DFT results

With PBEsol, we obtain for RuCuO<sub>3</sub> [Pmmm, No. 47] a density of states within about 0.2 eV of the Fermi energy of 0.602 states/eV per atom. Calculations on Ga<sub>4</sub>Al<sub>3</sub>N<sub>7</sub> [R3m, No. 160] with HSE06 yield a calculated smallest direct gap of 3.608 eV.